Computed values

1. TiPdSi2 (space group Pmn2_1, no. 31), (1 0 0) slab, 5.9 Å slab: DFT (PBEsol) work function φ 4.6 eV
2. WGeSi, (010) film, about 8 Å thick ({001} on the underlying tetragonal axes), with C for the outermost Ge: DFT (PBE) work function φ 4.7 eV
3. Nb2W3 (space group C2/m, no. 12), (1 1 0) slab, 4.3 Å slab: DFT (PBEsol) work function φ 4.4 eV
4. Hf3Sb2S3 (space group P-62m), (10-10) surface, 18.7 Å film: vdW-DF-cx work function φ 4.3 eV
5. FeCo4 (space group C2/m, no. 12), (0 0 1) slab, 5.3 Å slab: DFT (PBE) work function φ 3.5 eV
6. HfZr2CN2 (space group Imm2, no. 44), (0 1 0) slab, 4.6 Å slab: DFT (PBE) work function φ 2.5 eV
7. MnFeB8 (space group P2/m, no. 10), (1 1 0) slab, 10.0 Å slab: DFT (PBE) (remark: doubtful) work function φ 5.0 eV
8. ReSTe (space group R3m), sheet, 3 layers: DFT-LDA (remark: doubtful) work function φ 4.9 eV